Simulation summary

At the PBE0-D3(BJ)//ωB97X-D3(BJ) level, the reactant complex of the gas-phase reaction SiCl3(CH2CH2CH3) + Si(OSiH3)3 → SiCl2(CH2CH2CH3) + SiCl(OSiH3)3 (doublet; second reactant: a molecular model of an E′ centre, which is a threefold Si with an unpaired electron; surface modeled: silica) (remark: not checked against measurements) shows a 298 K enthalpy referenced to the isolated reactants of -26.6 kJ mol⁻¹.
According to PBEsol ΔSCF on r2SCAN+rVV10 geometries, a surface As atom (bonded to H and 3 Ga; 0.4 Å below the adsorbate-free surface's top heavy atom) beside reacted HBr (split into Br (on Ga) and H (on As)) on bare (110) face of GaAs (surface concentration Γ = 0.74 nm⁻²) (remark: its lab check passed, but had no case like this; other products may be lower) has a ΔBE(As 3d5/2) vs. the substrate peak of 0.71 eV.
According to r2SCAN+rVV10, a free-standing (112) film of 6 cation layers cut from anatase (I41/amd) TiO2 (with 1 HCl taken up on each face per 29 Å² cell) (remark: not checked against measurements) has an in-plane surface stress τ in the direction of the 5.34 Å cell vector (positive in tension) of -2.04 N/m, a surface stress f<sub>⊥</sub> (perpendicular to the 5.34 Å cell edge, positive for tension) of -0.17 N/m and a magnitude of the surface stress f<sub>xy</sub> (x along the 5.34 Å cell edge) of 0.53 N/m.
At the hybrid DFT (HSE06) level, an In<sub>Zn</sub>-V<sub>Zn</sub> pair in ZnO (charge +1, spin 1, about Cs symmetry, nucleus: In with 4 O at 1.99 to 2.14 Å, part of the defect, 4.57 Å from the atom with the most spin) (remark: the isotropic part lacks core polarization) shows an isotropic hyperfine coupling constant a<sub>iso</sub> for ¹¹⁵In of -5.61 MHz and a ¹¹⁵In anisotropic HF coupling A<sub>aniso</sub> (A∥ = A<sub>iso</sub> + 2A_aniso) of 0.13 MHz.
At the harmonic transition-state theory on rev-vdW-DF2 level, the surface reaction CHCHCCHCH_ads → CHCHCCH_ads + CH_ads at the Co/Si-terminated (110) surface of CoSi<sub>2</sub> (remark: this method missed its lab check on barriers) shows a log10 k<sub>fwd</sub> (s⁻¹) at 200 °C of -5.6, a log10 k<sub>fwd</sub> (s⁻¹) at 300 °C of -2.3, a log10 k<sub>fwd</sub> (s⁻¹) at 400 °C of 0.0 and a log10 of the backward rate constant in site⁻¹ s⁻¹ at 300 °C and unit coverages of 4.5.
According to HSE06 on r2SCAN geometries, a Ga atom (bonded to 4 O at 1.84 to 1.92 Å) in In-Ga-Zn oxide (amorphous, 2:2:1 metal atomic ratio) (sample 7, generated by quenching, no defect introduced) (remark: such values missed their lab check; a learned potential made the glass) has a ⁷¹Ga quadrupolar coupling constant C_Q of -17.5 MHz.
At the DFT (r2SCAN) level, an O atom (bonded to 3 In at 2.06 to 2.11 Å) in low-density amorphous InGaZnO<sub>4</sub> (5.24 g/cm³) (sample 6, generated by quenching, no defect introduced) (remark: such values missed their lab check; a learned potential made the glass) shows a ¹⁷O C_Q of 4.99 MHz and an asymmetry parameter η of the electric field gradient tensor of 0.19.
At the ωB97M-V//r2SCAN+rVV10 level, the reaction O-H* + HfCl4 → O-HfCl3* + HCl on (0001)-oriented 4H-SiC whose topmost Si atoms each carry one OH (A = 0.98 nm² per cell) (remark: r2SCAN+rVV10 missed its lab check on barriers; an unconfirmed saddle; on the hexagonally stacked one of this polytype's two terraces) shows a transition-state energy relative to the adsorbed state of 0.42 eV and an E<sub>TS</sub> − E(separated reactants) of -0.85 eV.
According to ωB97M-V without VV10//ωB97X-D3(BJ), gaseous BeF2 (name: beryllium difluoride) (remark: not checked against measurements) has a mean static electronic polarisability of 2.06 Å3.
At the r2SCAN-D4//ωB97X-D3(BJ) level, the gas-phase dissociative electron attachment e⁻ + AlH(NHtBu) → AlH⁻ + NHtBu (remark: not checked against measurements) shows an E<sub>th</sub> (thermochemical, 0 K) of 2.55 eV.
According to ωB97X-D3(BJ), the encounter complex in the gas-phase protolytic reaction of TaCl<sub>5</sub> with N<sub>2</sub>H<sub>4</sub> yielding Ta(NH<sub>2</sub>NH)Cl<sub>4</sub> and HCl (spin multiplicity 1) has a H-Cl bond distance (bond that forms during the reaction) of 2.61 Å and a Mayer bond order (MBO) of the H–Cl bond created during the reaction of 0.03.
At the transition-state theory on rev-vdW-DF2//r2SCAN+rVV10 level, trichloro(cyclopentadienyl)hafnium adsorbed on a full inhibitor layer of acetic acid (bound by AcOH → C2H3O2* + ½ H2; 7.6 per nm²) on bare ruthenium(0001) (supercell area 1.57 nm², p<sub>gas</sub> = 10 Pa) (remark: not checked against measurements; with estimated vibrations) shows a log10 of the equilibrium fractional coverage by the intact molecule at 250 °C, ignoring reactions of -11.2.
According to HISS, V_O in a-In-Ga-Zn-O (In:Ga:Zn = 2:1:1) (mean over sites, Fermi level at the conduction band minimum, against ½O<sub>2</sub>) (remark: a learned potential made the glass; not checked against measurements) has a defect formation energy, q = +2 of 4.02 eV.
At the PBE0-D3(BJ)/SMD//B3LYP-D4 level, the aqueous cleavage of the Si-N bond of Si(NHSiH3)(OSiH3)(OH)-NHSiH3 (a cluster model of silicon oxynitride) by water (helped by H3PO4) (3 further explicit waters, etchant at 1 mol/L, associative path) (remark: this method missed its lab check; the change with temperature is unreliable; ωB97M-V's Si-N barriers are far below those from measured etch rates) shows a log₁₀(k<sub>TST</sub>/s⁻¹) per bond (80 °C, [etchant] = 1 M) of 3.4 and a log₁₀(k<sub>TST</sub>/s⁻¹) per bond (160 °C, [etchant] = 1 M) of 3.1.
According to rev-vdW-DF2, an adlayer of CoCp on Co/Si-terminated CoSi(100) (in-plane cell area 1.56 nm²) has a work function for an areal density of 0.6 adsorbates per nm² of 4.42 eV, a Bader net charge per adsorbed species (mean) at 0.6/nm² of -0.19 e, a work function for an areal density of 1.9 adsorbates per nm² of 4.08 eV, a Bader net charge per adsorbed species (mean) at 1.9/nm² of -0.26 e, a work function for an areal density of 2.6 adsorbates per nm² of 4.00 eV and a Bader net charge per adsorbed species (mean) at 2.6/nm² of -0.28 e.
At the LAK on r2SCAN geometries level, an O atom (of a hydroxyl; neighbours Zn at 1.98 Å (which has 3 O), In at 2.18 Å (5 O), Zn at 2.21 Å (5 O); H at 1.012 Å; 1.01 Å from the defect) at an O vacancy holding two H (charge +2; as one H on metal and a hydroxyl; the missing O was bonded to 1 In and 3 Zn; nearest metals Zn at 1.9 Å, Zn at 1.9 Å, In at 2.4 Å, Zn at 2.5 Å and Zn at 3.0 Å) in amorphous indium zinc oxide with an atomic In:Zn ratio of 1:3 (remark: such values missed their lab check; a learned potential made the glass) shows a ¹⁷O C_Q of -4.33 MHz and an asymmetry parameter η of the electric field gradient tensor of 0.50.
According to r2SCAN ΔSCF on r2SCAN+rVV10 geometries, an O atom (in a molecule with no bond to the surface; bonded to H and C; accepting 2 H bonds from O, donating an H bond to O) of intact adsorbed MeOH on hydroxylated alpha-phase Al<sub>2</sub>O<sub>3</sub> (0001) with 15.3 × 10¹⁴ bridging OH groups per cm² (surface concentration Γ = 0.73 nm⁻²) (remark: not checked against measurements) has a shift in oxygen 1s binding energy from that of oxygen bonded to hydrogen and carbon in methanol vapour of -2.25 eV, an initial-state part of the O 1s shift (relative to O bonded to H and C in gaseous MeOH) of -0.67 eV and a final-state (screening) part of the O 1s shift (relative to O bonded to H and C in gaseous MeOH) of -1.58 eV.
At the ωB97M-V//r2SCAN+rVV10 level, BuOH adsorbed on bare α-MoO3(010) (coverage 0.77 per nm², intact) shows an adsorption energy, defined as E(adsorbate/surface) − E(surface) − E(free adsorbate) of -0.52 eV.
According to r2SCAN + Landauer transport, the fcc Cu(111) junction with an H areal density of 3 × 10¹⁸ m⁻² between the two Cu leads (stacking from bottom to top, close-packed rows parallel, leads aligned) (remark: this method missed its lab check on sharp joins of pure metals; an idealized interface) has a resistance–area product (RA) of 0.0769 fΩ m², an average electron reflection coefficient of 7.90 % and a G/A (Landauer) of 1.028 ×10¹⁵ S/m².
According to HSE06 on r2SCAN geometries, a Zn atom (bonded to 4 O and 1 H; to 4 O without the defect; 1.95 Å from the defect) at an O vacancy holding one H (charge -1; as H on metal; the missing O was bonded to 2 Ga and 1 Zn; nearest metals Ga at 1.6 Å, Zn at 2.0 Å, In at 3.0 Å, Zn at 3.2 Å and Zn at 3.4 Å) in In-Ga-Zn oxide (amorphous, 1:1:2 metal atomic ratio) (remark: such values missed their lab check; a learned potential made the glass; it may ionize in a larger cell; metals trap two of the electrons, and in HSE06 such forms are almost never as stable as charge +1; includes a lasting rearrangement of the glass) has a ⁶⁷Zn quadrupole coupling constant (C_Q) of -21.0 MHz.
According to r2SCAN+rVV10, a near-interface Si dangling bond with three C back-bonds at Al<sub>2</sub>O<sub>3</sub>/4H-SiC(0001) (0.8 Å into the 4H-SiC from interface 1, the Si face, (0001), of 4H-SiC against Al2O3, total charge 0, reaction: Si• + H2 → Si-H + H) (remark: one path at one site in one model; the same calculation in HSE06 missed its lab check) has an initial-state energy relative to the isolated neutral dangling bond and gas-phase H<sub>2</sub> of 0.06 eV, an E<sub>TS</sub> relative to neutral DB + H<sub>2</sub>(g) of 0.57 eV, an energy of the reaction-path end point relative to the neutral dangling bond and H<sub>2</sub> at infinite separation of 0.49 eV and an asymptotic reaction energy (separated reactants to separated products) of 0.71 eV.
At the harmonic transition-state theory on optB88-vdW//rev-vdW-DF2 level, the bond-breaking step that turns adsorbed CH<sub>2</sub>CCHCCH into adsorbed CHCCHCCH plus hydrogen adatom on Al/Co-terminated CoAl(110) (remark: the same calculation in rev-vdW-DF2 missed its lab check on barriers) shows a log10 k<sub>fwd</sub> (s⁻¹) at 200 °C of 8.5, a log10 k<sub>fwd</sub> (s⁻¹) at 300 °C of 9.2, a log10 k<sub>fwd</sub> (s⁻¹) at 400 °C of 9.8, a log10 of the backward rate constant in site⁻¹ s⁻¹ at 300 °C and unit coverages of 5.3 and a base-10 logarithm of the reactive sticking coefficient at 300 °C of 0.0.
According to r2SCAN + Boltzmann transport with a constant mean free path, SrCu<sub>2</sub>As<sub>2</sub> in I4/mmm (relaxed using the r2SCAN functional) (remark: this method missed its lab check) has an initial slope dρ_H/dB of the ordinary Hall resistivity for B ∥ a at 295 K (negative if electron-like) of 5.51 ×10⁻¹⁰ m³/C, a low-field ordinary R<sub>H</sub> (295 K, H ∥ c) of 0.309 ×10⁻¹⁰ m³/C and an ordinary Hall effect (OHE) coefficient averaged over orientations at 295 K (weak field, negative for electrons) of 3.78 ×10⁻¹⁰ m³/C.
At the PBEsol on HSE06 geometries level, interstitial H (charge +1; 0.7 Å into the Si from the Si/SiO2 interface at the channel's upper face; nearest its centre are H at 0.0 Å, Si at 1.6 Å and Si at 1.7 Å) in a stack of film of HfO<sub>2</sub> on SiO<sub>2</sub>-covered Si(001) (remark: atoms' shifts narrowly missed their lab check; one small model of the interface) shows a defect-induced Si 2p BE shift without final-state effects (one atom 3.2 Å from the defect center, higher signed value of the 2 site types there) of 0.53 eV, a defect-induced Si 2p core-level binding-energy shift without final-state effects, for an individual atom 3.5 Å from the defect centre of 0.35 eV, a defect-induced Si 2p core-level binding-energy shift without final-state effects, for an individual atom 3.8 Å from the defect centre of 0.30 eV, a defect-induced O 1s core-level binding-energy shift without final-state effects, for an individual atom 3.9 Å from the defect centre of 0.28 eV, a defect-induced Si 2p core-level binding-energy shift without final-state effects, for an individual atom 3.9 Å from the defect centre of 0.39 eV and a defect-induced Si 2p core-level binding-energy shift without final-state effects, for an individual atom 4.1 Å from the defect centre of 0.29 eV.
According to transition-state theory on optB88-vdW//r2SCAN+rVV10, the reaction [C2H3O2]* + Hf(NO3)4 → NO3* + [C2H3O2]Hf(NO3)3* at a full inhibitor layer of acetic acid (bound by AcOH → C2H3O2* + ½ H2; 7.4 per nm²) on bare W(110) (1.48 nm² cell, gas at 10 Pa) (remark: not checked against measurements; from a constrained structure, not a true saddle; the adsorbed precursor is ionized, so this holds only at about one per cell; with estimated vibrations) has a log10 of the forward rate constant from the adsorbed state (s⁻¹) at 250 °C of -31.4.
According to RPBE, a threefold-coordinated Ga atom with one dangling bond and three N neighbours, near the interface between SiO<sub>2</sub> and the polar faces of Al<sub>0.25</sub>Ga<sub>0.75</sub>N (0.6 Å into the Al0.25Ga0.75N from interface 1, the metal face, (0001), of Al0.25Ga0.75N against SiO2, total charge 0, reaction: Ga• + HF → Ga-F + H) (remark: one path at one site in one model; the released atom ends up bonded, not free; an end point may not be fully relaxed; a doubtful saddle; no saddle lies above both ends; more than one step, with one saddle converged; not checked against measurements) has an E<sub>TS</sub> relative to neutral DB + HF(g) of -0.13 eV.
At the PBEsol on rescaled r2SCAN geometries level, a free-standing [110] nanowire (d = 1.2 nm) of RuAl in Pm-3m (36-atom Al<sub>18</sub>Ru<sub>18</sub> repeat unit) (remark: not checked against measurements) shows an excess energy with respect to bulk at 0 K of 0.805 eV atom⁻¹ and an effective surface energy γ<sub>eff</sub> at 0 K (excess energy per nominal area) of 2.93 J/m².
According to DFT (PBEsol), V_Al-V_Sc divacancy in Al<sub>3</sub>Sc in Pm-3m (remark: not checked against measurements) has a pair binding energy for Al vacancy and Sc vacancy (positive = bound) of 0.01 eV.
According to r2SCAN+rVV10, the reaction Si-O + HCl → Si-Cl + H-O of one molecule with one Si-O bond in organosilicate glass (SiCOH) with one methyl group to each Si (modelled as Si22C22O33H66) (at one 1.63 Å bond picked as typical, with the attacked Si bonded to 3 O and 1 C, and the leaving O to 2 Si at an angle of 145° to the bond) (remark: this method missed its lab check on reaction energies; the glass is a bond-switching model) has a Δ<sub>r</sub>E relative to the infinitely separated molecule and glass, negative if exoergic of 0.08 eV.
According to PBEsol on rescaled r2SCAN geometries, interstitial F in TiSi2 in Fddd (most stable site, F taken from F2 gas) (remark: not checked against measurements) has a solution energy without ZPE correction of 0.10 eV and a dissolution energy with r2SCAN zero-point correction of 0.12 eV.
According to DFT (r2SCAN), an O atom (bonded to 3 In and 1 Ga; to 2 In and 1 Ga without the defect; 2.97 Å from the defect) at interstitial H (charge +1; as a hydroxyl; nearest metals Zn at 2.4 Å, In at 2.5 Å, Zn at 2.6 Å, In at 2.7 Å and Ga at 3.0 Å) in In-Ga-Zn oxide (amorphous, 4:2:3 metal atomic ratio) (remark: such values missed their lab check; a learned potential made the glass) has a ¹⁷O C_Q of -2.02 MHz and an asymmetry parameter η of the electric field gradient tensor of 0.77.
At the DFT (PBEsol) level, wurtzite Al<sub>0.75</sub>Sc<sub>0.25</sub>N with 12.5% Mg on the cation sublattice compensated by V_N on 4.17% of N sites (zero stress, one Al<sub>30</sub>Sc<sub>12</sub>Mg<sub>6</sub>N<sub>46</sub> special quasirandom structure (SQS)) shows a static k value perpendicular to the c-axis at fixed strain of 10.00 and an ε<sub>zz</sub> (static, z ∥ c) at constant strain of 14.54.